First-principles data

Compound; Symmetry; Case; Method; Result
Sc3Si2; P4/mbm; Al substituting for Si, 1 in 12; r2SCAN+rVV10; DOS within ~0.4 eV of E_F 0.843 states/eV per atom
monoclinic InNbO₄; -; Lu-on-Nb substitution (LuNb), 1 in 4; DFT (PBEsol); "net magnetic moment of the simulation cell (spin only) 2 μ_B; maximum local spin moment 0.296 μ_B"
Ag₄In₅; No. 12; Pb-on-In substitution (PbIn) (10-fold site), 1 in 15; HSE06 hybrid DFT; DOS within ~0.4 eV of E_F 0.278 states/eV per atom
Mg₂ZnS₂Se; No. 36; (100) surface, 11.9 Å film; HSE06 hybrid DFT; "mean nearest-neighbor separation 2.385 Å; film thickness (nucleus to nucleus) 10.18 Å; minimum interatomic distance 2.313 Å"